- Rb₂SnTe₄ (C2/m), (110)-oriented surface: r²SCAN+rVV10 surface energy 0.16 J/m2
- HfZr2TiHg4 (P4/mmm): PBEsol shear modulus 45 GPa, Young's modulus 120 GPa
- ZrSnTe₃ (Pnma): HSE06 calculated least direct gap 0.66 eV, density 5.74 g/cm³, energy above competing phases 11 meV/atom
- vanadium oxydifluoride (Cmcm): r²SCAN+U+rVV10 shear modulus 42 GPa, Young's modulus 99 GPa